formula, space group, system, theory, remark, isotropic ⁷³Ge hyperfine constant [MHz], ⁷³Ge axial hyperfine parameter b (defined by A∥ = a + 2b) [MHz]
zinc-blende SiGe, F-43m, "interstitial Fe, an ordered alloy, charge 0, spin 1, about Td symmetry, nucleus: Ge with 4 Si at 2.39 to 2.42 Å and 1 Fe at 2.80 Å, 2.8 Å from the atom with the most spin, mean of 6 alike", r2SCAN on HSE06 geometries, the isotropic part lacks core polarization, -4.57, 0.41
Ge, -, "substitutional boron next to a monovacancy (B_Ge–V_Ge), at the measured lattice, charge 0, spin 1/2, about Cs symmetry, nucleus: Ge with 4 Ge at 2.45 to 2.48 Å, 5.95 Å from the atom with the most spin, mean of 2 alike", PBEsol on HSE06 geometries, "sensitive to the k-mesh; rough, as it's sensitive to the k-mesh; the isotropic part lacks core polarization", -15.6, -1.00